{"compound": "S2Si", "system": "ultrathin sheet", "method": "DFT (PBEsol)", "CBM depth below vacuum [eV]": 3.23}